Simulation summary

AuAl (space group P21/m), interstitial O (O_i), angle between the a and c axes of 92° | GGA-PBEsol (remark: not checked against measurements; a host atom left its site as it relaxed) | formation energy relative to that of O's most stable site (extreme Au-rich limit, where a native defect costs no energy): 0.46 eV | formation energy relative to that of O's most stable site (extreme Al-rich limit, where a native defect costs no energy): 1.42 eV | formation energy relative to that of O's most stable site (chemical potentials midway between their two extremes): 0.94 eV